First-principles data

Crystal; Space group; System; Method; Remark; Configurational energy relative to the ordered Cm structure containing 30% unlike pairs [meV atom⁻¹]
Al2 As6 B1 Ga1 In2; P1, triclinic; ordering with Cm symmetry, 50% of pairs unlike; PBEsol+D3(BJ); doubtful: it includes the strain energy of another functional's geometry; -2.732